Computed values

DFT-HSE06 gives a N–Si defect pair (N_O–Si_Hf) in monoclinic hafnium oxide (charge +2, spin 1/2, on the O site with 3 Hf at a mean 2.08 Å, about C1 symmetry, nucleus: O with 3 Hf at 2.04 to 2.13 Å, 2.66 Å from the atom with the most spin) a Fermi contact hyperfine coupling a_iso of ¹⁷O of -2.90 MHz, a ¹⁷O anisotropic hfi parameter (A∥ − a)/2 of -1.99 MHz, an electric quadrupole interaction constant eQV_zz/h of O-17 of 1.05 MHz, an asymmetry parameter η of 0.83, an atomic spin population (Voronoi partitioning) of 0.010 electrons and a net p-electron spin within the atom's projector augmented-wave sphere of 0.008 electrons.

DD-PBE0 on HSE06 geometries gives C on O's site next to Ga on Si's site in α-quartz SiO2 (P3221) (charge -1, spin 1, about C1 symmetry, nucleus: O with 2 Si at 1.61 to 1.62 Å, 2.81 Å from the atom with the most spin) a Fermi contact hyperfine coupling a_iso of ¹⁷O of -9.74 MHz, a ¹⁷O anisotropic hfi parameter (A∥ − a)/2 of -2.36 MHz, an electric quadrupole interaction constant eQV_zz/h of O-17 of -5.36 MHz and an atomic spin population (Voronoi partitioning) of 0.032 electrons.

r²SCAN on HSE06 geometries predicts that a vacancy on the O sublattice (V_O) in corundum (alumina) (charge -1, spin 1/2, about C1 symmetry, nucleus: O with 4 Al at 1.82 to 1.97 Å, 1.89 Å from the atom with the most spin) (remark: this charge is never the stable one; in a test radical the isotropic part was over 25% off the all-electron value) has a Fermi contact hyperfine coupling a_iso of ¹⁷O of -60.4 MHz and a ¹⁷O anisotropic hfi parameter (A∥ − a)/2 of -5.22 MHz.